At the PBEsol, fully quasi-harmonic level, Ti2HfB6 (P6/mmm) shows an average linear CTE at 300 K from full quasi-harmonic PBEsol calculations of 5.0 ppm/°C.
According to r2SCAN meta-GGA, W4TaHf (F-43m) has a mean atomic volume of 17.7 Å³/atom.
According to r²SCAN+rVV10, La2LiSbN4 (P21/m) has a density of 6.44 g/cm^3 and an E_coh of 4.93 eV atom⁻¹.
According to r²SCAN+U, NiF3 (nickel(III) fluoride) (P312) has a formation energy per atom of -1.83 eV atom⁻¹.
At the HSE06 hybrid DFT level, Pt4SeS3 (P-4m2) shows a theoretical E_g^dir of 1.58 eV.
According to r2SCAN meta-GGA, KOsP2O8 (C2/m) has a mean atomic volume of 14.1 Å³/atom.
According to r2SCAN meta-GGA, Fe4GeAs3 (Pm) has a mean atomic volume of 14.1 Å³/atom.
At the r²SCAN+rVV10 level, Rh2SiTe2 (C2/m) shows a mean atomic volume of 20.2 Å³/atom.
According to r²SCAN+U, FeSbOF6 (Cc) has a formation energy per atom of -2.35 eV atom⁻¹.
At the HSEsol level, CdSr2P2 (Cmc21) shows a theoretical E_g^dir of 1.61 eV, a density of 4.43 g/cm^3 and a decomposition energy (negative if stable) of -67 meV/atom.
According to an independent-particle absorption spectrum (r²SCAN, shifted to HSE06's gap), ZnHgTl2F6 (R-3) (gap: HSE06, wavelength: 589, thickness: 500) has a theoretical offset of the absorption edge above E_g of 0.25 eV, a polarization anisotropy of the absorption onset of 0.00 eV, an optical absorption coefficient α at 589 nm of 0.00 per μm, a theoretical maximum solar cell efficiency for a film 500 nm thick of 0.0 %, an index of refraction at 589 nm of 1.86 and a birefringence Δn at 589 nm of 0.003.
According to r2SCAN meta-GGA, Ti3Fe3GeAs2 (P-62m) has a density of 7.04 g/cm^3, a decomposition energy (negative if stable) of -8 meV/atom, an E_coh of 4.83 eV atom⁻¹ and a DOS at E_F of 0.32 per eV per atom.
At the r2SCAN meta-GGA level, PbFCl-type europium(II) fluoride bromide shows a theoretical E_g^dir of 1.27 eV.
According to r2SCAN meta-GGA, BeLiBO3 (P1) has a magnetic moment per atom of 0.00 μ_B/atom.
At the HSE06 hybrid DFT level, Na2BeO2 (sodium beryllate) (Ibam) shows a theoretical VBM–CBM gap of 5.43 eV.
At the r2SCAN meta-GGA level, Be5MgP4 (P-4m2) shows a magnetic moment per atom of 0.00 μ_B/atom.